Calculated properties

Task: estimate the GGA-PBEsol result for LaZn2Pt3 [Cmmm] (+1.6% axial strain along [010] at fixed cross-section) (remark: doubtful: the k-mesh, or the interpolation on it, may be too coarse).
Answer: electronic DOS in a window of about ±0.2 eV centered on the Fermi energy 0.524 states/eV per atom

Task: estimate the mBJ result for MnCdCu4Si2Se8 [Pm].
Answer: maximum site-projected spin moment 4.307 μB